O at an interstitial site in amorphous InGaZnO4 formed by cooling at 270 K/ps, average over sites
functional: HISS
remark: a learned potential made the glass; not checked against measurements; it may sooner change its charge at most sites; a lower hop is often missed
lowest single-hop barrier (charge 0, the O-O bond passes to another pair of O): 1.78 eV

an O vacancy in amorphous In-Ga-Zn oxide (In:Ga:Zn = 1:4:1), mean over sites
functional: DD-PBE0
remark: a learned potential made the glass; not checked against measurements
lowest single-hop barrier (charge +2, the vacancy moves): 0.69 eV

interstitial F in amorphous In-Ga-Zn oxide (In:Ga:Zn = 10:1:1), mean over sites
functional: DD-PBE0
remark: a learned potential made the glass; not checked against measurements; a lower hop is often missed; one hop doesn't show how mobile it is; the sites that gave a value needn't be typical
lowest single-hop barrier (charge -1, F moves to another place): 1.16 eV

an O vacancy in amorphous In-Ga-Zn oxide (In:Ga:Zn = 2:1:3), mean over sites
functional: DD-PBE0
remark: a learned potential made the glass; not checked against measurements
lowest single-hop barrier (charge +2, the vacancy moves): 0.61 eV

hydrogen interstitial (H_i) in a-Ga-Sn-Zn-O with Ga:Sn:Zn = 1:2:4, average over sites
functional: r2SCAN
remark: a learned potential made the glass; not checked against measurements
lowest single-hop barrier (charge +1, the proton moves to another O): 0.71 eV
lowest single-hop barrier (charge -1, H moves among the metals): 0.77 eV

F_i in a-Ga-Zn-O (Ga:Zn = 1:5), mean over 4 sites with 3 Zn around the defect's anion
functional: HSE06
remark: a learned potential made the glass; not checked against measurements; a lower hop is often missed; one hop doesn't show how mobile it is
lowest single-hop barrier (charge -1, F moves to another place): 0.67 eV

H_i in a-Ga-Zn-O (Ga:Zn = 1:2), average of 4 sites, each surrounded by 1 Ga + 1 Zn
functional: HSE06
remark: a learned potential made the glass; not checked against measurements; in r2SCAN it would probably ionise first at some sites
lowest single-hop barrier (charge -1, H moves among the metals): 0.85 eV